Relaxed structures from a DFT study of V at the Σ11 (113)[1-10] symmetric tilt grain boundary in fcc Rh

They can include metastable forms and reference structures, such as a clean host or a free molecule. Learned potentials proposed many of the starting structures, and made any amorphous part.

A slab (Rh167V), relaxed in r2SCAN with the first 21 atoms held:
168
Lattice="9.4061 4.4566 0 0 8.9132 0 0 0 39.15" pbc="T T F"
Rh 1.341 5.662 18.885
Rh 4.028 5.662 18.885
Rh 6.716 5.662 18.885
Rh 9.403 5.662 18.885
Rh 2.685 10.119 18.885
Rh 5.372 10.119 18.885
Rh 8.059 10.119 18.885
Rh 1.341 3.236 20.149
Rh 4.028 3.236 20.149
Rh 6.716 3.236 20.149
Rh 2.685 7.693 20.149
Rh 5.372 7.693 20.149
Rh 8.059 7.693 20.149
Rh 9.403 12.149 20.149
Rh 1.341 5.663 21.413
Rh 4.028 5.664 21.413
Rh 6.716 5.664 21.413
Rh 9.403 5.664 21.413
Rh 2.685 10.12 21.413
Rh 5.372 10.12 21.413
Rh 8.059 10.12 21.413
Rh 0.036 1.329 6.469
Rh 2.644 1.33 6.469
Rh 1.338 5.47 6.451
Rh 4.019 5.687 6.475
Rh 6.715 5.732 6.48
Rh 8.065 10.143 6.476
Rh 5.369 10.189 6.48
Rh 6.749 3.256 7.444
Rh 5.337 7.713 7.444
V 1.34 3.239 7.483
Rh 3.994 3.263 7.456
Rh 0.012 7.689 7.478
Rh 2.668 7.689 7.477
Rh 8.092 7.719 7.456
Rh 1.34 0.787 8.636
Rh 8.072 5.247 8.629
Rh 5.377 5.251 8.642
Rh 4.014 9.704 8.628
Rh 6.708 9.707 8.642
Rh 0.002 5.247 8.653
Rh 2.679 5.247 8.653
Rh 0.018 2.845 9.743
Rh 2.661 2.844 9.744
Rh 5.359 2.832 9.776
Rh 1.34 7.291 9.793
Rh 4.032 7.301 9.784
Rh 6.726 7.289 9.775
Rh 8.053 11.758 9.785
Rh 1.34 4.871 10.914
Rh 4.029 4.858 10.913
Rh 6.716 4.863 10.909
Rh 9.4 4.874 10.913
Rh 2.687 9.33 10.913
Rh 5.372 9.32 10.909
Rh 8.058 9.314 10.913
Rh 1.34 2.438 12.042
Rh 4.041 2.429 12.073
Rh 2.687 6.889 12.055
Rh 5.37 6.887 12.054
Rh 8.044 6.886 12.073
Rh 6.715 11.344 12.054
Rh 9.399 11.345 12.054
Rh 2.685 4.455 13.214
Rh 5.374 4.457 13.217
Rh 8.06 4.456 13.219
Rh 1.339 8.917 13.213
Rh 4.025 8.913 13.219
Rh 6.711 8.914 13.216
Rh 9.4 8.911 13.214
Rh 2.681 2.025 14.351
Rh 1.339 6.481 14.352
Rh 4.027 6.481 14.354
Rh 6.714 6.481 14.357
Rh 9.403 6.482 14.351
Rh 5.371 10.938 14.357
Rh 8.058 10.937 14.354
Rh 1.34 4.047 15.503
Rh 4.027 4.047 15.505
Rh 6.716 4.048 15.507
Rh 2.682 8.504 15.505
Rh 5.369 8.504 15.508
Rh 8.058 8.504 15.505
Rh 9.403 12.961 15.504
Rh 1.34 1.623 16.644
Rh 2.685 6.079 16.642
Rh 5.375 6.08 16.639
Rh 8.059 6.079 16.644
Rh 4.027 10.536 16.644
Rh 6.711 10.537 16.639
Rh 9.401 10.536 16.641
Rh 2.683 3.644 17.822
Rh 5.37 3.644 17.822
Rh 1.34 8.099 17.82
Rh 4.027 8.099 17.822
Rh 6.716 8.101 17.822
Rh 9.403 8.101 17.822
Rh 8.059 12.556 17.822
Rh 2.683 3.645 22.473
Rh 5.371 3.645 22.473
Rh 1.34 8.102 22.473
Rh 4.027 8.102 22.473
Rh 6.715 8.102 22.473
Rh 9.402 8.102 22.473
Rh 8.058 12.559 22.473
Rh 1.34 1.626 23.655
Rh 2.683 6.083 23.655
Rh 5.371 6.082 23.655
Rh 8.059 6.083 23.655
Rh 4.027 10.539 23.655
Rh 6.715 10.539 23.655
Rh 9.402 10.539 23.655
Rh 1.34 4.052 24.797
Rh 4.027 4.052 24.797
Rh 6.715 4.052 24.797
Rh 2.684 8.509 24.797
Rh 5.371 8.509 24.797
Rh 8.059 8.509 24.797
Rh 9.402 12.966 24.797
Rh 2.683 2.028 25.935
Rh 1.339 6.485 25.935
Rh 4.027 6.485 25.935
Rh 6.714 6.484 25.935
Rh 9.402 6.485 25.935
Rh 5.371 10.941 25.935
Rh 8.058 10.941 25.935
Rh 2.683 4.46 27.096
Rh 5.371 4.46 27.096
Rh 8.058 4.46 27.096
Rh 1.34 8.917 27.096
Rh 4.027 8.917 27.096
Rh 6.715 8.917 27.096
Rh 9.402 8.917 27.096
Rh 1.341 2.435 28.24
Rh 4.028 2.435 28.24
Rh 2.684 6.892 28.24
Rh 5.372 6.892 28.24
Rh 8.059 6.892 28.24
Rh 6.715 11.348 28.24
Rh 9.403 11.348 28.24
Rh 1.34 4.863 29.371
Rh 4.028 4.863 29.371
Rh 6.715 4.863 29.371
Rh 9.403 4.863 29.371
Rh 2.684 9.32 29.371
Rh 5.372 9.32 29.371
Rh 8.059 9.32 29.371
Rh 2.684 2.819 30.504
Rh 5.372 2.819 30.504
Rh 1.34 7.275 30.504
Rh 4.028 7.275 30.504
Rh 6.715 7.275 30.504
Rh 9.403 7.275 30.504
Rh 8.059 11.732 30.504
Rh 1.341 0.826 31.709
Rh 2.685 5.282 31.709
Rh 5.372 5.282 31.709
Rh 8.06 5.282 31.709
Rh 4.029 9.739 31.709
Rh 6.716 9.739 31.709
Rh 9.404 9.739 31.709
Rh 1.34 3.272 32.672
Rh 4.027 3.272 32.672
Rh 6.715 3.272 32.672
Rh 2.683 7.729 32.672
Rh 5.371 7.729 32.672
Rh 8.058 7.729 32.672
Rh 9.402 12.185 32.672
